tetragonal NaBaAgGeSe4 (I-4), in the NaBaAgSnSe4 lattice / r²SCAN / lowest optical phonon at the zone centre (negative if imaginary) 31.53 cm⁻¹
MgGa2Se4 (R-3m), on the lattice of MgAl2Se4 / r2SCAN+D3(BJ) / lowest optical phonon at the zone centre (negative if imaginary) 35.80 cm⁻¹
monoclinic ordered Al0.5Ga1.5SSe2 (Cm) / HSE06 / lowest optical phonon at the zone centre (negative if imaginary) 60.48 cm⁻¹
Zr2Zn3Ga (Pmm2) / r²SCAN / lowest optical phonon at the zone centre (negative if imaginary) 100.6 cm⁻¹
tetragonal ordered In0.2Ga0.4Al0.4P (I-4m2) / HSE06 / lowest optical phonon at the zone centre (negative if imaginary) 70.89 cm⁻¹
monoclinic In3AsS3 (Cm), +4.5% [001] uniaxial strain, lateral dimensions fixed / HSE06 / lowest optical phonon at the zone centre (negative if imaginary) 40.67 cm⁻¹
tetragonal Zn-In-Sn compound ZnInSn (P4/nmm) / GGA-PBEsol / lowest optical phonon at the zone centre (negative if imaginary) 30.71 cm⁻¹
monoclinic ordered ZnGa0.5Al0.5 (C2/m) / HSE03 / lowest optical phonon at the zone centre (negative if imaginary) 65.62 cm⁻¹